Relaxed structures from a DFT study of the reaction Al(CH3)3* → Al(CH3)2* + CH3* on Al-terminated RuAl(100) precovered with 13.0 F per nm²

They can include metastable forms and reference structures, such as a clean host or a free molecule. Learned potentials proposed many of the starting structures, and made any amorphous part.

A slab (Al48F14Ru36), relaxed in rev-vdW-DF2 with the first 48 atoms held:
98
Lattice="10.7907 0 0 -4.1503 9.9606 0 0 0 27.5" pbc="T T F"
Al 0 0 6
Al 4.15 0.83 6
Al 8.3 1.66 6
Al 1.66 2.49 6
Al 5.81 3.32 6
Al -0.83 4.15 6
Al 3.32 4.98 6
Al 7.471 5.81 6
Al 0.83 6.64 6
Al 4.98 7.471 6
Al -1.66 8.3 6
Al 2.49 9.131 6
Ru 2.075 0.415 7.496
Ru 6.225 1.245 7.496
Ru -0.415 2.075 7.496
Ru 3.735 2.905 7.496
Ru 7.886 3.735 7.496
Ru 1.245 4.565 7.496
Ru 5.395 5.395 7.496
Ru -1.245 6.225 7.496
Ru 2.905 7.056 7.496
Ru 7.055 7.886 7.496
Ru 0.415 8.716 7.496
Ru 4.565 9.546 7.496
Al 0 0 8.993
Al 4.15 0.83 8.993
Al 8.3 1.66 8.993
Al 1.66 2.49 8.993
Al 5.81 3.32 8.993
Al -0.83 4.15 8.993
Al 3.32 4.98 8.993
Al 7.471 5.81 8.993
Al 0.83 6.64 8.993
Al 4.98 7.471 8.993
Al -1.66 8.3 8.993
Al 2.49 9.131 8.993
Ru 2.075 0.415 10.489
Ru 6.225 1.245 10.489
Ru -0.415 2.075 10.489
Ru 3.735 2.905 10.489
Ru 7.886 3.735 10.489
Ru 1.245 4.565 10.489
Ru 5.395 5.395 10.489
Ru -1.245 6.225 10.489
Ru 2.905 7.056 10.489
Ru 7.055 7.886 10.489
Ru 0.415 8.716 10.489
Ru 4.565 9.546 10.489
Al 4.14 0.837 11.931
Al 5.817 3.329 11.902
Al -1.666 8.29 11.901
Al 8.254 1.647 11.982
Al 1.703 2.461 12.019
Al -0.862 4.171 12.001
Al 3.361 4.983 11.989
Al 7.471 5.81 11.973
Al 0.825 6.688 11.982
Al 5.024 7.441 11.98
Al 2.437 9.166 12.014
Al 6.653 9.922 11.989
Ru -0.435 2.051 13.41
Ru 1.26 4.593 13.41
Ru 2.137 0.305 13.506
Ru 6.092 1.362 13.543
Ru 3.859 2.891 13.506
Ru 7.814 3.72 13.477
Ru -1.258 6.298 13.477
Ru 2.901 7.07 13.452
Ru 7.196 7.851 13.55
Ru 0.255 8.794 13.542
Ru 4.55 9.544 13.453
Ru 5.481 5.28 13.55
Al 5.016 7.447 14.683
Al 1.566 2.552 14.919
Al -0.744 4.093 14.922
Al 2.454 9.155 14.867
Al 10.704 0.038 15.019
Al 8.33 1.59 15.012
Al 3.251 5.046 15.02
Al 0.906 6.641 15.012
Al 7.653 5.689 15.299
Al 3.93 0.977 15.402
Al 5.776 3.347 15.69
Al -1.698 8.324 15.692
F 9.511 0.824 16.248
F 0.401 3.329 16.181
F -1.744 4.762 16.241
F 2.066 5.844 16.248
F 2.532 1.91 16.284
F 7.388 2.46 16.287
F 4.186 4.25 16.348
F -0.259 7.176 16.286
F -3.144 9.443 16.348
F 5.034 1.882 16.538
F 6.551 4.819 16.493
F -2.759 7.041 16.493
F -0.631 9.572 16.54
F 2.461 9.148 16.555
